First-principles data

Formula; Space group; System; experimental value; Functional; Theoretical band gap [eV]
Au2CdSiSe3Te; Cm; at 0.5 GPa; -; r²SCAN0; 1.47
MnIrZn4; C2/m; +0.5% uniaxial strain along [100]; -; HSE06 hybrid DFT; 0.00
HfGa2-type TiAl2; -; under biaxial strain of +2% in the (001) plane; -; TPSS; 0.00
BeCo2Si; P4/mmm, No. 123; -; -; GW (G0W0 from PBEsol); 0.00
W2MoSiC4; P3m1, No. 156; P3m1 ordering, 30% unlike pairs; -; DFT-LDA; 0.00
orthorhombic Sb2Se3; Pnma, No. 62; -; band gap = 1.2 eV (300 K); DD-RSH-CAM; 1.34
ScInS2; R3m, No. 160; -; -; HSE06 hybrid DFT; 0.87
Zr3Ti3Ir2; R32; -; -; PBEsol+DMFT; 0.00
Ca4Ni4Cd; C2/m, No. 12; -; -; HSE06 hybrid DFT; 0.00
In5PSb4; R3m; -; -; revTPSS; 0.00
Ag2HgGeS2Te2; Fmm2; -; -; r2SCAN meta-GGA; 0.00
LaAuSe; P4/nmm, No. 129; -; -; HSE06 hybrid DFT; 0.39